Computed values

Pb substituting for Al (site 1 of 2) in dhcp Al (P63/mmc) (under +2% of biaxial strain in the (0001) plane, 1 in 36) was studied in PBE+D3(BJ), where its density of states within about 0.4 eV of the Fermi level equals 0.414 states/eV per atom.
A two-dimensional (2D) nanosheet of In4Ga2Se5S (Cm) (layer number N = 1) was studied in PBE+D3(BJ) (remark: doubtful), where its ionization potential equals 5.9 eV.
A (10-10)-oriented surface of 6H-zinc sulphide (P6_3mc) (thickness t = 7.8 Å) was studied in DFT-LDA (remark: doubtful: it includes the strain energy of another functional's geometry), where its surface energy equals 1.0 J/m².
A neutral vacancy on the O sublattice (V_O) (site 4 of 4) in HfTiO4 (hafnium titanate) (P2_1) (24-atom simulation cell, with respect to the elemental phases) was studied in MACE-MPA-0+D3(BJ) (machine-learned potential), where its defect formation energy equals 5.2 eV.
Within r²SCAN, a slab cut parallel to the (110) plane of InSb (indium antimonide) (thickness ~11 Å, As replacing the outermost Sb atoms) is found to have an ionization potential of 4.8 eV.
A neutral B interstitial defect (B_i) in Nb2CO (P-6m2) (36-atom simulation cell, with respect to the elemental phases) was studied in GGA-PBE, where its defect formation energy equals 1.2 eV.
A (001) film of TiSi2 (about 11 Å thick, with Hf for the outermost Ti) was studied in GGA-PBE, where its work function equals 3.5 eV.
A slab cut parallel to the (110) plane of CoCuAl2 (thickness ~10 Å, Ni replacing the outermost Al atoms) was studied in r²SCAN, where its density of states within about 0.2 eV of the Fermi level equals 0.537 states/eV per atom, its spin polarisation near the Fermi level equals -29.02 % and its largest spin moment on one atom equals 1.876 μB.